DFT results

According to DFT-r2SCAN, Zr₄Sb₂O₁₃ [P1] has a magnetization M of 0.00 Bohr magnetons per atom. According to r²SCAN+rVV10, GaC [C2] has a magnetization M of 0.00 Bohr magnetons per atom. At the r²SCAN+U level, Na₂AgCr₂O₈ [C2/m] shows a magnetization M of 0.00 Bohr magnetons per atom. At the DFT-PBEsol level, indium orthovanadate (InVO₄) [I4₁/a] shows a magnetization M of 0.00 Bohr magnetons per atom.